Simulation summary

1. HfNbRh6 (space group P-6m2, #187): DFT (r2SCAN) intraband plasma frequency 4.95 eV, root mean square (RMS) electron velocity on the Fermi surface 3.96 ×10⁵ m/s, figure of merit ρ0λ 8.97 ×10⁻¹⁶ Ω m², min. plasma freq. 4.82 eV, largest principal value of ωp 5.01 eV, resistivity scaling figure of merit ρλ for the best axis 8.94 ×10⁻¹⁶ Ω m²
2. HgTl (space group Pm-3m, #221): DFT (r2SCAN) intraband plasma frequency 8.29 eV, root mean square (RMS) electron velocity on the Fermi surface 11.8 ×10⁵ m/s, figure of merit ρ0λ 8.98 ×10⁻¹⁶ Ω m²